Computed values

GdCoSi3 (I4mm, tetragonal) by r2SCAN meta-GGA (remark: metallic, and in good metals electrons carry most of the heat) -> bulk-to-shear modulus ratio 1.64, speed of sound (longitudinal) 6.06 km s⁻¹, transverse wave speed cT 3.52 km s⁻¹, mean sound velocity vm 3.90 km s⁻¹, T_Debye 465 K, κ_min 1.2 W/m-K
Y3Rh2PtZn3 (P-62m) by r2SCAN meta-GGA -> 11 component of the elastic stiffness tensor in Voigt notation 147 GPa, 12 component of the elastic stiffness tensor in Voigt notation 79.2 GPa, 13 component of the elastic stiffness tensor in Voigt notation 97.6 GPa, 33 component of the elastic stiffness tensor in Voigt notation 137 GPa, 44 component of the elastic stiffness tensor in Voigt notation 45.1 GPa